Task: estimate the DLPNO-CCSD(T)/CBS//B3LYP-D4 plus ωB97M-V/SMD solvation result for H2O + Ge(OH)(GeH3)(SiH3)2 → GeH4 + Ge(OH)2(SiH3)2 (in water) (pure water as a continuum only, non-dissociated solutes at 1 mol/L) (remark: checked against only a few measurements).
Answer: Gibbs free energy change for the reaction at 25 °C -1.5 kJ/mol

Task: estimate the PBEsol ΔSCF on r²SCAN geometries result for Si on N's site next to a vacancy of N in β-Si3N4 (P63/m) (charge +2, on the N site with 3 Si at 1.73 to 1.74 Å and the N site with 3 Si at 1.73 Å, atom: Si with 4 N at 1.68 to 1.94 Å, 2.6 Å from the defect) (remark: such values missed their lab check; the frozen core may make Si's shifts 10 to 20% too large).
Answer: EB(Si 2p) − EB(Si 2p, perfect crystal) 1.27 eV

Q: What does GGA-PBEsol give for rutile-type TiO2 with 1 substitutional Ba on the Ti sublattice and 2 interstitial H per 16-formula-unit cell (lowest in energy of the configurations sampled, zero-stress P1 structure, undistorted rutile axes a ≤ b, monodomain at 0 K with strain held fixed) (remark: the same calculation in r2SCAN+rVV10 missed its lab check; the rutile cell is partly reconstructed; the rutile cell can't hold a distortion that may lower it; the cell is polar, so this may be a frozen ferroelectric's response; undoped rutile TiO2 comes out much too soft)?
A: The εr along c between E = −1 and +1 MV/cm is 110, the polarization change ΔP from 0 to 1 MV/cm along the stiffer of the ±c directions is 9.51 μC cm⁻², the stored energy density at 1 MV/cm along c (stiffer field polarity) is 4.71 J/cm³, the polarization change ΔP from 0 to 1 MV/cm along the softer of the ±c directions is 9.77 μC cm⁻² and the ESD at 1 MV/cm (along c, softer polarity) is 4.89 J/cm³.

Task: estimate the r²SCAN result for P replacing Ti at the I2 fault, (0001) plane, in titanium (P6_3/mmc, No. 194) (remark: this method missed its lab check).
Answer: change in fault energy per 1% of sites, estimated for a dilute random solid solution -28.1 mJ/m²

Task: estimate the r²SCAN+rVV10//rev-vdW-DF2 result for the reaction HCl* → Cl* + H* on Al-terminated θ-CuAl2(001) precovered with 9.6 Cl per nm² (1.46 nm² cell) (remark: the same calculation in rev-vdW-DF2 missed its lab check on clean surfaces' barriers; the surface itself rearranges; an adsorbed state may be short-lived; the layer has a lower arrangement that the search missed; may include a further rebuilding of the surface).
Answer: activation barrier for the back reaction starting from separately adsorbed products 1.62 eV

Task: estimate the optB88-vdW//r²SCAN+rVV10 result for the reaction HfCpCl3 → Hf(C5H5)Cl2* + Cl* (HfCpCl3 = trichloro(cyclopentadienyl)hafnium) at a full inhibitor layer of acetylacetone (enol) (bound by Hacac → C5H7O2* + ½ H2; 2.7 per nm²) on Cu (111), bare (1.48 nm² periodic slab model) (remark: not checked against measurements; a higher saddle may lie on the way; the inhibitors move aside, over an unknown barrier).
Answer: energy of the transition state with respect to the separated reactants 0.39 eV, ΔE‡ (from the adsorbed state) 1.19 eV and ΔETS, inhibited minus uninhibited surface, each at its best site 1.02 eV

Q: What does r²SCAN with semicore states give for an O atom (bonded to 3 Ga at 1.84 to 1.92 Å) in a-GaZnO (Ga:Zn = 2:1) (pristine structure from quench run 1) (remark: such values missed their lab check; a learned potential made the glass)?
A: The electric quadrupole coupling constant C_Q of the O-17 nucleus is 5.98 MHz.

Q: What does scalar-relativistic LDA give for an isolated pair of neutral S and Rb atoms (lowest electronic state found, relative to the separate atoms) (remark: not checked against measurements)?
A: The interaction energy at a separation of 0.2 Å is 10926.4 eV, the interaction energy at a separation of 0.25 Å is 6700.9 eV, the interaction energy at a separation of 0.3 Å is 4359.9 eV, the interaction energy at a separation of 0.35 Å is 2998.3 eV, the interaction energy at a separation of 0.4 Å is 2160.3 eV and the interaction energy at a separation of 0.45 Å is 1592.4 eV.

Q: What does B3LYP-D4/C-PCM give for the second transition state in the aqueous cleavage of the Si-O bond of Si(OSiH3)3-OH (a cluster model of SiO2) by HF with acetic acid (3 further explicit waters, etchant at 1 mol/L, its parts already together, associative path; at this point: H transfer)?
A: The internuclear distance of the scissile Si–O bond to the leaving group is 1.703 Å and the magnitude of the unstable-mode frequency is 471 cm-1.

Q: What does r²SCAN+rVV10 give for one HF molecule on free-standing graphene with a six-atom hole (one ring) whose 6 rim atoms are replaced by N (at the transition state for passing through)?
A: The hole enlargement (displacement away from the guest in the sheet plane, averaged over the nearest atoms) is 0.00 Å, the max. atomic displacement (sheet) is 0.01 Å, the ΔE_def of the membrane is 0.00 eV and the net magnetic moment is 0.00 μ_B.

Task: estimate the HSE result for the O2 interstitial in amorphous In-Ga oxide with a cation ratio of In:Ga = 1:1 (adjacent to a void, where the charge 0 state is a triplet O2 molecule with no metal bound to either O, Fermi energy at the conduction band edge, relative to gaseous O2) (remark: a learned potential made the glass; not checked against measurements, and a related check on crystals missed; without dispersion; one site in one model).
Answer: E^f (q = 0) 1.21 eV, E^f (q = -1) 0.55 eV and E^f (q = -2) -0.24 eV

Task: estimate the PBE0-D3(BJ) result for gaseous Zr(iPr)Cl3.
Answer: dipole moment μ 2.07 D, E_HOMO -7.45 eV, calculated HOMO-LUMO energy gap 5.31 eV, zero-point vibrational energy 249.8 kJ/mol, entropy at 298 K and standard pressure 454 J/(mol K) and harmonic ν̃ of the most intense IR band 419 cm-1

Q: What does PBEsol ΔSCF on HSE06 geometries give for the mean line of the regular Al atoms inside the amorphous Al2O3 in a stack of amorphous Al2O3 on β-Ga2O3(-201) (remark: one small model of the interface; the glass has partly ordered)?
A: The core-level Al 2p binding energy (from the valence band maximum of β-Ga2O3, calibrated to one measured line) is 72.47 eV.

Task: estimate the LAK on r²SCAN geometries result for an O atom (bonded to 4 In; 2.74 Å from the defect) at an O vacancy holding two H (charge 0; as two H on metals; the missing O was bonded to 4 In; nearest metals In at 1.8 Å, In at 2.4 Å, In at 2.5 Å, In at 3.1 Å and In at 3.7 Å) in amorphous In2O3 (remark: such values missed their lab check; a learned potential made the glass).
Answer: electric quadrupole coupling constant C_Q of the O-17 nucleus -1.46 MHz

Task: estimate the HSE result for an O vacancy near the interface of a HfO2 and SiO2 bilayer on Si(001), HfO2 outermost (bottom Si(001)/a-SiO2 interface #4, 2.2 Å into the a-SiO2, site bonded to 2 Si) (remark: one site in one model; a nearby site is lower; a lower state of another sort isn't counted; this method missed its lab check).
Answer: effective correlation energy U (negative for negative-U behavior), charge state +1 0.26 eV

Task: estimate the RPBE result for a Ru monovacancy in Ru2Si (Pnma, No. 62) (remark: the same calculation in r2SCAN missed its lab check on diffusion in compounds).
Answer: Em (∥ a) 1.66 eV, diffusion activation energy Q along the a axis, defect formation plus migration, stoichiometric composition at 300 °C 3.04 eV, migration energy Em (∥ b) 1.40 eV, Qb (formation plus migration), stoichiometric composition at 300 °C 2.78 eV, Em along c 1.66 eV and activation energy for diffusion along c (formation + migration), stoichiometric crystal at 300 °C 3.04 eV